With LAK on r²SCAN geometries, we obtain for a Zn atom (neighbours O at 1.90, 1.91, 1.99 and 2.22 Å; nearest metal Zn at 2.68 Å; 2.7 Å from the defect) at an O vacancy (charge +2; the missing O was bonded to 2 Ga and 1 Zn; nearest metals Ga at 2.1 Å, Ga at 2.7 Å, Zn at 2.7 Å, Ga at 3.4 Å and Zn at 3.9 Å) in amorphous InGaZnO4 cooled from the melt at 270 K/ps (remark: such values missed their lab check; a learned potential made the glass) a quadrupole coupling C_Q of ⁶⁷Zn of 38.5 MHz and a field-gradient asymmetry η of 0.81.